Computed values

According to transition-state theory on optB88-vdW//r2SCAN+rVV10, the reaction O-[C3H9Si]* + InMe3 → O-InMe2* + [C3H9Si]Me (InMe3 = trimethylindium) at a full inhibitor layer of (dimethylamino)trimethylsilane (bound by SiMe3(NMe2) + H* → SiC3H9* + C2H7N; 2.7 per nm²), less one molecule per cell, on amorphous Al2O3 surface with an OH density of 7.2 nm⁻² (1.11 nm² cell, gas at 10 Pa) (remark: not checked against measurements; one patch of a glass that a learned potential made; the slab has a lower form; with estimated vibrations) has a log10 of the net rate per site in s⁻¹, ignoring competing reactions (150 °C) of -25.1, a log10 of the net rate per site in s⁻¹, ignoring competing reactions (250 °C) of -20.5 and a log10 of the net rate per site in s⁻¹, ignoring competing reactions (350 °C) of -17.6.
According to r2SCAN+rVV10, the reaction HfCpCl3 → C5H4Cl3Hf* + H* (by C-H scission, on the surface's metal atoms; HfCpCl3 = trichloro(cyclopentadienyl)hafnium) on bare TaN(100) (cubic, distorted) (1.54 nm² cell) (remark: this method missed its lab check on barriers; a structure isn't fully relaxed; the ideal slab's distortion is peculiar to this cell) has a transition-state energy (relative to the separated reactants) of -2.50 eV.
According to r2SCAN+rVV10, H2 adsorbed on a full inhibitor layer of pivalic acid (bound by tBuCOOH → C5H9O2* + ½ H2; 3.9 per nm²) on clean TiN(100) surface (1.78 nm² cell) (remark: the reference surface relaxed to a lower form) has a shortest distance from the molecule's H to the surface's Ti of 2.16 Å and a net Bader charge of the adsorbed molecule of 0.00 e.
At the rev-vdW-DF2//r2SCAN+rVV10 level, (cyclopentadienyl)trimethoxohafnium adsorbed on a full inhibitor layer of aniline (bound by aniline → C6H6N* + ½ H2; 5.4 per nm²) on bare Cu(111) (1.48 nm² cell) (remark: not checked against measurements) shows a molecular adsorption energy (negative if bound) of -0.46 eV.